crystal  symmetry  case  theory  result  experimental value
Ta3NbO10  P1  -1.5% uniaxial strain along [100]  r2SCAN  lattice constant a 4.803 Å; lattice constant b 5.578 Å; lattice constant c 6.868 Å; density 7.895 g/cm³; mean distance to the nearest neighbour 1.886 Å; shortest distance from O to its first shell of neighbours 1.812 Å  -
FeMoCo16  #12  -  r2SCAN  lattice constant a 8.309 Å; lattice constant b 7.521 Å; lattice constant c 7.084 Å; density 9.076 g/cm³; mean distance to the nearest neighbour 2.449 Å; β of the conventional cell 115.2 °  -
PtAuAg2  #166  -1.2% [0001] uniaxial strain  r2SCAN  lattice constant a 2.852 Å; lattice constant c 28.29 Å; density 15.19 g/cm³; mean distance to the nearest neighbour 2.844 Å; shortest distance from Ag to its first shell of neighbours 2.841 Å; longest distance from Ag to its first shell of neighbours 2.911 Å  -
AuAgCu2In  #160  -  r2SCAN  lattice constant a 2.980 Å; lattice constant c 32.15 Å; density 11.02 g/cm³; mean distance to the nearest neighbour 2.677 Å  -
InAl5P2As4  #156  ε_biax = -1% in the (0001) plane  HSE06  lattice constant a 3.970 Å; lattice constant c 19.80 Å; density 3.756 g/cm³; mean distance to the nearest neighbour 2.422 Å; shortest distance from Al to its first shell of neighbours 2.371 Å; longest distance from Al to its first shell of neighbours 2.455 Å  -
TaRu2  #181  at a pressure of 2 GPa  r2SCAN  lattice constant a 4.814 Å; lattice constant c 6.798 Å; density 13.99 g/cm³; mean distance to the nearest neighbour 2.646 Å; shortest distance from Ta to its first shell of neighbours 2.646 Å; longest distance from Ta to its first shell of neighbours 2.803 Å  -
Hf2W7  #164  ε_biax = -1% in the (0001) plane  r2SCAN  lattice constant a 4.518 Å; lattice constant c 8.457 Å; density 18.26 g/cm³; mean distance to the nearest neighbour 2.740 Å; shortest distance from Hf to its first shell of neighbours 2.765 Å; longest distance from Hf to its first shell of neighbours 3.210 Å  -
TaNb3AsP3  Cm  at 10 GPa  r2SCAN  lattice constant a 11.74 Å; lattice constant b 3.309 Å; lattice constant c 6.668 Å; density 8.386 g/cm³; mean distance to the nearest neighbour 2.506 Å; shortest distance from As to its first shell of neighbours 2.562 Å  -
Ag3PS4  I-42m  -3% biaxial strain in the (001) plane  HSE06  lattice constant a 5.520 Å; lattice constant c 11.32 Å; density 4.649 g/cm³; mean distance to the nearest neighbour 2.237 Å; shortest distance from P to its first shell of neighbours 2.046 Å; longest distance from P to its first shell of neighbours 2.046 Å  -
In4AlP2As3  #160  -  r2SCAN  lattice constant a 4.196 Å; lattice constant c 51.56 Å; density 4.899 g/cm³; mean distance to the nearest neighbour 2.538 Å  -
Si2H2Cl4  #14  at a pressure of 6 GPa  r²SCAN+rVV10  lattice constant a 6.614 Å; lattice constant b 5.759 Å; lattice constant c 7.498 Å; density 2.419 g/cm³; mean distance to the nearest neighbour 1.747 Å; shortest distance from Cl to its first shell of neighbours 2.033 Å  -
Ta3W3Mo2  #71  +2.4% [001] uniaxial strain  r2SCAN  lattice constant a 3.191 Å; lattice constant b 4.506 Å; lattice constant c 18.53 Å; density 16.03 g/cm³; mean distance to the nearest neighbour 2.744 Å; shortest distance from Ta to its first shell of neighbours 2.761 Å  -
CdHg3MgTe5  #160  at a pressure of 4.5 GPa  HSE06  lattice constant a 4.498 Å; lattice constant c 54.73 Å; density 7.150 g/cm³; mean distance to the nearest neighbour 2.742 Å; shortest distance from Hg to its first shell of neighbours 2.755 Å; longest distance from Hg to its first shell of neighbours 2.765 Å  -
ZnCuMo2O8  #2  at a pressure of 16 GPa  r2SCAN  lattice constant a 4.659 Å; lattice constant b 5.360 Å; lattice constant c 6.020 Å; density 6.216 g/cm³; mean distance to the nearest neighbour 1.810 Å; shortest distance from O to its first shell of neighbours 1.750 Å  -
lithium rubidium molybdate  #159  ε_biax = -0.5% in the (0001) plane  HSE06  lattice constant a 5.552 Å; lattice constant c 9.609 Å; density 3.268 g/cm³; mean distance to the nearest neighbour 1.950 Å; shortest distance from Li to its first shell of neighbours 1.932 Å; longest distance from Li to its first shell of neighbours 1.942 Å  -
Sc2VPO8  #119  at a pressure of 6 GPa  HSE06  lattice constant a 6.616 Å; lattice constant c 5.901 Å; density 3.854 g/cm³; mean distance to the nearest neighbour 1.691 Å; shortest distance from V to its first shell of neighbours 1.679 Å; longest distance from V to its first shell of neighbours 1.679 Å  -
AuAgF5  #2  -  r2SCAN  lattice constant a 4.025 Å; lattice constant b 4.703 Å; lattice constant c 6.004 Å; density 6.258 g/cm³; mean distance to the nearest neighbour 1.964 Å  -
Fe2Co5Ni  I4/mmm  -  PBEsol  lattice constant a 4.929 Å; lattice constant c 6.963 Å; density 9.129 g/cm³; mean distance to the nearest neighbour 2.463 Å  -
HfZr2Ni4Ge4  #71  +1% [100] uniaxial strain  r2SCAN  lattice constant a 3.952 Å; lattice constant b 6.453 Å; lattice constant c 12.90 Å; density 8.949 g/cm³; mean distance to the nearest neighbour 2.492 Å; shortest distance from Hf to its first shell of neighbours 2.744 Å  -
Ru2Co3Si10  #166  at a pressure of 10 GPa  r2SCAN  lattice constant a 3.701 Å; lattice constant c 48.62 Å; density 5.701 g/cm³; mean distance to the nearest neighbour 2.290 Å; shortest distance from Co to its first shell of neighbours 2.212 Å; longest distance from Co to its first shell of neighbours 2.282 Å  -
CoNiAgAl3  #139  -  r2SCAN  lattice constant a 4.054 Å; lattice constant c 19.04 Å; density 6.503 g/cm³; mean distance to the nearest neighbour 2.509 Å  -
Na4MgSi2Se6  #5  -1% [100] uniaxial strain  HSE06  lattice constant a 7.582 Å; lattice constant b 11.88 Å; lattice constant c 7.083 Å; density 3.509 g/cm³; mean distance to the nearest neighbour 2.521 Å; shortest distance from Si to its first shell of neighbours 2.266 Å  unstrained Na4MgSi2Se6 (monoclinic, C2): density = 3.506 g/cm³ (from X-ray cell)
Cu8Ga  I4/mmm  -  r2SCAN  lattice constant a 7.629 Å; lattice constant c 3.647 Å; density 9.045 g/cm³; mean distance to the nearest neighbour 2.527 Å; shortest distance from Cu to its first shell of neighbours 2.514 Å; longest distance from Cu to its first shell of neighbours 2.573 Å  -
ScZrFeGe2  #12  -  r2SCAN  lattice constant a 10.02 Å; lattice constant b 3.971 Å; lattice constant c 9.649 Å; density 6.661 g/cm³; mean distance to the nearest neighbour 2.492 Å; β of the conventional cell 118.8 °  -